Q: What does r²SCAN + SOC give for In3AsSe3 (space group Cm)?
A: The valence spin splitting is 3 meV, the conduction spin splitting is 1 meV and the conduction spin splitting coefficient α is 0.23 eV Å.

Q: What does r²SCAN + SOC give for TaBiO4 (space group Cm)?
A: The valence spin splitting is 5 meV, the conduction spin splitting is 91 meV and the conduction spin splitting coefficient α is 0.60 eV Å.

Task: estimate the r²SCAN + SOC result for Be2RbBr5 (space group C2).
Answer: valence spin splitting 10 meV, valence spin splitting coefficient α 0.15 eV Å and conduction spin splitting 0.00 meV

Task: estimate the r²SCAN + SOC result for C16H36I8N4O4Pb3 (space group P-1).
Answer: valence spin splitting 0.00 meV, valence spin splitting coefficient α 0.00 eV Å, conduction spin splitting 0.00 meV and conduction spin splitting coefficient α 0.00 eV Å